First-principles data

compound, case, theory, remark, result
InGaZnO4 with an amorphous structure, "reaction In-O + H2O → In-OH + H-O of one molecule with one In-O bond, at one 2.1 Å bond picked for a low product, with the attacked In bonded to 5 O, and the leaving O to 2 In and 2 Zn at angles of 101°, 119° and 128° to the bond", r2SCAN+rVV10, this method missed its lab check on reaction energies; a learned potential made the glass; other bonds change too; the search is unsure in glasses with a metal; the molecule falls apart with no barrier; the attacked bond doesn't fully break, "ΔG_r (T = 25 °C, p_i = 1 bar for every gas) -0.20 eV; ΔG_r (T = 400 °C, p_i = 1 bar for every gas) 0.47 eV; ΔG_r (T = 900 °C, p_i = 1 bar for every gas) 1.32 eV"
a-SiN:H with 20 at.% H (Si44N62H26 model), "reaction Si-N + CH3OH → Si-OCH3 + H-N of one molecule with one Si-N bond, at one 1.79 Å bond picked for a low transition state, with the attacked Si bonded to 1 H and 3 N, and the leaving N to 1 H and 2 Si at angles of 119° and 126° to the bond", r2SCAN+rVV10, this method missed its lab check on reaction energies; the glass is a bond-switching model; includes a lasting rearrangement of the glass, "ΔG_r (T = 25 °C, p_i = 1 bar for every gas) -0.25 eV; ΔG_r (T = 400 °C, p_i = 1 bar for every gas) 0.45 eV; ΔG_r (T = 900 °C, p_i = 1 bar for every gas) 1.35 eV"
organosilicate glass (SiCOH) with CH3/Si = 1 (Si22C22O33H66 model), "reaction Si-CH3 + H2 → Si-H + CH4 of one molecule with one Si-CH3 bond, at one 1.85 Å bond picked for a low product, with the attacked Si bonded to 3 O and 1 C, and the leaving C to 3 H and 1 Si at angles of 110°, 110° and 113° to the bond", r2SCAN+rVV10, this method missed its lab check on reaction energies; the glass is a bond-switching model, G(products) − G(reactants) at 25 °C with the by-product in the gas phase and each gas at 1 bar -0.06 eV; G(products) − G(reactants) at 400 °C with the by-product in the gas phase and each gas at 1 bar -0.11 eV; G(products) − G(reactants) at 900 °C with the by-product in the gas phase and each gas at 1 bar -0.11 eV
amorphous hydrogenated silicon carbonitride (a-SiCN:H) containing 21 at.% hydrogen (Si46N32C26H28 model), "reaction Si-C + HF → Si-F + H-C of one molecule with one Si-C bond, at one 1.88 Å bond picked as typical, with the attacked Si bonded to 4 C, and the leaving C to 1 H and 3 Si at angles of 92°, 113° and 137° to the bond", r2SCAN+rVV10, this method missed its lab check on reaction energies; the glass is a bond-switching model; this glass's gap and easiest reactions may be those of defects, "ΔG_r (T = 25 °C, p_i = 1 bar for every gas) 0.74 eV; ΔG_r (T = 400 °C, p_i = 1 bar for every gas) 1.32 eV; ΔG_r (T = 900 °C, p_i = 1 bar for every gas) 2.07 eV"
"BPSG (Si28B6P4O75 model, Si:B:P = 14:3:2)", "reaction B-O + H2 → B-H + H-O of one molecule with one B-O bond, at one 1.37 Å bond picked as typical, with the attacked B bonded to 3 O, and the leaving O to 1 B and 1 Si at an angle of 138° to the bond", r2SCAN+rVV10, this method missed its lab check on reaction energies; the glass is a bond-switching model, "ΔG_r (T = 25 °C, p_i = 1 bar for every gas) 1.46 eV; ΔG_r (T = 400 °C, p_i = 1 bar for every gas) 1.91 eV; ΔG_r (T = 900 °C, p_i = 1 bar for every gas) 2.52 eV"
7 at.% F-doped silica glass (SiOF) modeled as Si36F8O68, "reaction Si-O + H2 → Si-H + H-O of one molecule with one Si-O bond, at one 1.62 Å bond picked as typical, with the attacked Si bonded to 4 O, and the leaving O to 2 Si at an angle of 142° to the bond", r2SCAN+rVV10, this method missed its lab check on reaction energies; the glass is a bond-switching model, "ΔG_r (T = 25 °C, p_i = 1 bar for every gas) 1.70 eV; ΔG_r (T = 400 °C, p_i = 1 bar for every gas) 2.16 eV; ΔG_r (T = 900 °C, p_i = 1 bar for every gas) 2.77 eV"
hydrogenated amorphous silicon carbide (SiC:H) with 42% H (modelled as Si40C44H60), "reaction Si-CH3 + H2 → Si-H + CH4 of one molecule with one Si-CH3 bond, at one 1.88 Å bond picked for a low transition state and for a low product, with the attacked Si bonded to 2 C and 2 Si, and the leaving C to 3 H and 1 Si at angles of 108°, 109° and 114° to the bond", r2SCAN+rVV10, this method missed its lab check on reaction energies; the glass is a bond-switching model, G(products) − G(reactants) at 25 °C with the by-product in the gas phase and each gas at 1 bar -0.47 eV; G(products) − G(reactants) at 400 °C with the by-product in the gas phase and each gas at 1 bar -0.55 eV; G(products) − G(reactants) at 900 °C with the by-product in the gas phase and each gas at 1 bar -0.59 eV
"amorphous SiBCN (hydrogen content 8 at.%, cell composition Si28B24N54C8H10)", "reaction Si-C + H2 → Si-H + H-C of one molecule with one Si-C bond, at one 1.77 Å bond picked for a low transition state and for a low product, with the attacked Si bonded to 2 N and 1 C, and the leaving C to 1 B and 2 Si at angles of 110° and 117° to the bond", r2SCAN+rVV10, this method missed its lab check on reaction energies; the glass is a bond-switching model; other bonds change too; this glass's gap and easiest reactions may be those of defects; the attacked bond doesn't fully break, "ΔG_r (T = 25 °C, p_i = 1 bar for every gas) -1.44 eV; ΔG_r (T = 400 °C, p_i = 1 bar for every gas) -0.91 eV; ΔG_r (T = 900 °C, p_i = 1 bar for every gas) -0.19 eV"